{"compound": "HfO2", "space_group": "P42/nmc", "system": "(100) surface, 5.3 Å film", "expt.": "HfO2 (phase not stated): electron affinity 2.7 eV", "method": "HSE06@PBE", "electron affinity [eV]": 1.59}
{"compound": "cubic BaCl₂", "space_group": "No. 225", "system": "(1 1 1) slab, film thickness 17.1 Å", "method": "DFT-PBE", "electron affinity [eV]": 1.76}
{"compound": "WMoSe₄", "space_group": "No. 59", "system": "freestanding sheet, thickness of 2 layers", "method": "hybrid DFT (HSE06)", "electron affinity [eV]": 3.72}
{"compound": "In₂GaP₃", "space_group": "No. 44", "system": "(0 1 0) slab, film thickness 12.1 Å", "method": "DFT (LDA)", "electron affinity [eV]": 4.16}
{"compound": "WMoS₄", "space_group": "No. 6", "system": "freestanding sheet, 1 ML", "method": "PBE+D3(BJ)", "electron affinity [eV]": 4.03}
{"compound": "In₃PAsSb", "space_group": "No. 44", "system": "(0 1 0) slab, film thickness 6.6 Å", "method": "DFT (r2SCAN)", "electron affinity [eV]": 4.45}
{"compound": "monoclinic ZrO₂", "system": "(0 0 1) slab, film thickness 5.3 Å", "expt.": "ZrO2 (phase not stated): electron affinity 2.5 eV", "method": "DFT-PBE", "electron affinity [eV]": 3.12}
{"compound": "cinnabar-type HgTe", "system": "(101̄0) slab, film thickness 13.7 Å", "expt.": "HgTe (F-43m): electron affinity 5.5 eV", "method": "DFT-PBE", "electron affinity [eV]": 4.07}
{"compound": "HfC", "space_group": "P63mc", "system": "(10-10) surface, 9.8 Å film", "method": "DFT (r2SCAN)", "electron affinity [eV]": 3.29}
{"compound": "TaNbO₅", "space_group": "No. 11", "system": "(0 1 0) slab, film thickness 3.8 Å", "method": "DFT-PBE", "electron affinity [eV]": 4.08}
{"compound": "H₂P₂ZrO₆", "space_group": "No. 164", "system": "freestanding sheet, thickness of 2 layers", "method": "HSE06@PBE", "electron affinity [eV]": 1.50}
{"compound": "w-BN", "system": "(112̄0) slab, film thickness 12.8 Å", "expt.": "BN (cubic, F-43m): electron affinity -0.3 eV", "method": "DFT-PBEsol", "electron affinity [eV]": 2.80}